{"compound": "TaHfGeAs3", "space_group": "#25", "method": "PBEsol", "volumetric mass density [g cm⁻³]": 10.35, "E_hull (compound itself excluded from the hull) [meV atom⁻¹]": 49, "N(E_F) [per eV per atom]": 0.27}
{"compound": "SnMg2S4", "space_group": "#10", "method": "r²SCAN+rVV10", "volumetric mass density [g cm⁻³]": 3.50, "E_hull (compound itself excluded from the hull) [meV atom⁻¹]": 55, "atomization energy per atom [eV per atom]": 3.90, "expt.": "SnMg2S4 (orthorhombic, Pnma): density = 3.237 g/cm³ (single crystal, calculated from X-ray cell)"}
{"compound": "Rh4YB4", "space_group": "#137", "method": "r2SCAN", "volumetric mass density [g cm⁻³]": 8.64, "E_hull (compound itself excluded from the hull) [meV atom⁻¹]": 19, "atomization energy per atom [eV per atom]": 6.27, "N(E_F) [per eV per atom]": 0.47}
{"compound": "HfCl2", "space_group": "P63/mmc", "method": "rev-vdW-DF2", "volumetric mass density [g cm⁻³]": 6.66, "E_hull (compound itself excluded from the hull) [meV atom⁻¹]": 3}
{"compound": "6H-gallium mononitride", "method": "r2SCAN", "volumetric mass density [g cm⁻³]": 6.11, "E_hull (compound itself excluded from the hull) [meV atom⁻¹]": -641, "atomization energy per atom [eV per atom]": 4.46, "expt.": "GaN (wurtzite, P63mc): density = 6.15 g/cm³ (300 K), cohesive energy = 4.48 eV per atom"}
{"compound": "Ru3Zr2SiTe", "space_group": "#160", "method": "r2SCAN", "volumetric mass density [g cm⁻³]": 8.77, "atomization energy per atom [eV per atom]": 5.89}
{"compound": "W4Gd2O15", "space_group": "#14", "method": "r2SCAN", "volumetric mass density [g cm⁻³]": 6.24, "E_hull (compound itself excluded from the hull) [meV atom⁻¹]": 24, "atomization energy per atom [eV per atom]": 6.64}
{"compound": "tungsten(IV) telluride", "space_group": "#62", "method": "r²SCAN+rVV10", "volumetric mass density [g cm⁻³]": 9.22, "E_hull (compound itself excluded from the hull) [meV atom⁻¹]": -72, "atomization energy per atom [eV per atom]": 4.58, "N(E_F) [per eV per atom]": 0.13, "expt.": "WTe2 (Pmn21): density = 9.43 g/cm³"}
{"compound": "digallium trisulfide", "space_group": "#166", "method": "optB86b-vdW", "volumetric mass density [g cm⁻³]": 4.12, "E_hull (compound itself excluded from the hull) [meV atom⁻¹]": 116, "expt.": "Ga2S3 (monoclinic, Cc): density = 3.7 g/cm³ (298 K)"}
{"compound": "Au2BaO2", "space_group": "#141", "method": "r2SCAN", "volumetric mass density [g cm⁻³]": 9.77, "E_hull (compound itself excluded from the hull) [meV atom⁻¹]": 77, "atomization energy per atom [eV per atom]": 4.18}
{"compound": "cubic ruthenium ditelluride", "method": "r2SCAN", "volumetric mass density [g cm⁻³]": 8.85, "E_hull (compound itself excluded from the hull) [meV atom⁻¹]": 11, "atomization energy per atom [eV per atom]": 4.00, "expt.": "density = 9.066 g/cm³ (pyrite)"}
{"compound": "vanadium(V) sulfide", "space_group": "#43", "method": "r2SCAN", "volumetric mass density [g cm⁻³]": 2.10, "E_hull (compound itself excluded from the hull) [meV atom⁻¹]": 275, "atomization energy per atom [eV per atom]": 4.08, "expt.": "V2S5 (phase not stated): density = 3 g/cm³ (specific gravity)"}
{"compound": "CsWO2F5", "space_group": "#8", "method": "r²SCAN+rVV10", "volumetric mass density [g cm⁻³]": 4.95, "atomization energy per atom [eV per atom]": 4.72}
{"compound": "PbS2", "space_group": "P-3m1", "method": "vdW-DF-cx", "volumetric mass density [g cm⁻³]": 6.74, "E_hull (compound itself excluded from the hull) [meV atom⁻¹]": 342, "N(E_F) [per eV per atom]": 0.60}
{"compound": "NaBa2SrTi2Ta2O12", "space_group": "R-3m", "method": "r2SCAN", "volumetric mass density [g cm⁻³]": 6.73, "E_hull (compound itself excluded from the hull) [meV atom⁻¹]": 13, "atomization energy per atom [eV per atom]": 6.56, "N(E_F) [per eV per atom]": 0.12}
{"compound": "RaAs2O6", "space_group": "#5", "method": "r²SCAN+rVV10", "volumetric mass density [g cm⁻³]": 5.72, "E_hull (compound itself excluded from the hull) [meV atom⁻¹]": 109, "atomization energy per atom [eV per atom]": 4.59}
{"compound": "V3SbO10", "space_group": "#85", "method": "r²SCAN+rVV10", "volumetric mass density [g cm⁻³]": 4.47, "E_hull (compound itself excluded from the hull) [meV atom⁻¹]": 61, "atomization energy per atom [eV per atom]": 5.49}
{"compound": "LiScTe2O6", "space_group": "#146", "method": "r²SCAN+D4", "volumetric mass density [g cm⁻³]": 4.44, "E_hull (compound itself excluded from the hull) [meV atom⁻¹]": 38}
{"compound": "AlGaRu", "space_group": "#43", "method": "r2SCAN", "volumetric mass density [g cm⁻³]": 7.93, "E_hull (compound itself excluded from the hull) [meV atom⁻¹]": -15, "atomization energy per atom [eV per atom]": 4.86}
{"compound": "Tl2Ti2O7", "space_group": "P21/c", "method": "r2SCAN", "volumetric mass density [g cm⁻³]": 7.75, "E_hull (compound itself excluded from the hull) [meV atom⁻¹]": 18, "atomization energy per atom [eV per atom]": 5.20}
{"compound": "titanium trialuminide", "space_group": "#139", "method": "r2SCAN", "volumetric mass density [g cm⁻³]": 3.44, "E_hull (compound itself excluded from the hull) [meV atom⁻¹]": -68, "atomization energy per atom [eV per atom]": 4.31, "N(E_F) [per eV per atom]": 0.31, "expt.": "TiAl3 (tetragonal, I4/mmm): density = 3.37 g/cm³"}
{"compound": "trifluoramine", "space_group": "#205", "method": "rev-vdW-DF2", "volumetric mass density [g cm⁻³]": 1.89, "E_hull (compound itself excluded from the hull) [meV atom⁻¹]": -474}
{"compound": "Mg2CrTa2O8", "space_group": "P-1", "method": "r²SCAN+U", "volumetric mass density [g cm⁻³]": 6.62, "E_hull (compound itself excluded from the hull) [meV atom⁻¹]": 63}
{"compound": "ReO3F", "space_group": "P2/c", "method": "r²SCAN+rVV10", "volumetric mass density [g cm⁻³]": 6.22, "E_hull (compound itself excluded from the hull) [meV atom⁻¹]": -10, "atomization energy per atom [eV per atom]": 5.35}
{"compound": "Mo2TaN", "space_group": "#129", "method": "r2SCAN", "volumetric mass density [g cm⁻³]": 12.17, "E_hull (compound itself excluded from the hull) [meV atom⁻¹]": 24, "N(E_F) [per eV per atom]": 0.26}
{"compound": "Zr2Mo2C3", "space_group": "C2/m", "method": "r2SCAN", "volumetric mass density [g cm⁻³]": 7.40, "E_hull (compound itself excluded from the hull) [meV atom⁻¹]": 6, "atomization energy per atom [eV per atom]": 7.12, "N(E_F) [per eV per atom]": 0.43}
{"compound": "Au2LaSi2", "space_group": "#139", "method": "r2SCAN", "volumetric mass density [g cm⁻³]": 9.98, "E_hull (compound itself excluded from the hull) [meV atom⁻¹]": -33, "atomization energy per atom [eV per atom]": 4.72, "N(E_F) [per eV per atom]": 0.26}
{"compound": "NiZnAl2", "space_group": "Fm-3m", "method": "r2SCAN", "volumetric mass density [g cm⁻³]": 5.67, "E_hull (compound itself excluded from the hull) [meV atom⁻¹]": 199, "atomization energy per atom [eV per atom]": 3.53, "N(E_F) [per eV per atom]": 0.32}
{"compound": "NiS", "space_group": "Pm-3m", "method": "r2SCAN", "volumetric mass density [g cm⁻³]": 5.18, "E_hull (compound itself excluded from the hull) [meV atom⁻¹]": 93, "atomization energy per atom [eV per atom]": 4.20, "N(E_F) [per eV per atom]": 0.51, "expt.": "NiS (millerite, R3m): density = 5.5 g/cm³ (given as specific gravity), cohesive energy = 4.12 eV per atom"}
{"compound": "diantimony pentaselenide", "space_group": "#4", "method": "r²SCAN+rVV10", "volumetric mass density [g cm⁻³]": 5.25, "E_hull (compound itself excluded from the hull) [meV atom⁻¹]": 55, "atomization energy per atom [eV per atom]": 2.88}
{"compound": "IrPS", "space_group": "#31", "method": "r2SCAN", "volumetric mass density [g cm⁻³]": 9.04, "E_hull (compound itself excluded from the hull) [meV atom⁻¹]": 36, "atomization energy per atom [eV per atom]": 5.34, "expt.": "IrPS (pyrite type): density = 9.4 g/cm³ (298 K, X-ray density)"}
{"compound": "SnIn2ZnAs4", "space_group": "#82", "method": "r²SCAN+rVV10", "volumetric mass density [g cm⁻³]": 5.59, "E_hull (compound itself excluded from the hull) [meV atom⁻¹]": 2, "atomization energy per atom [eV per atom]": 3.14}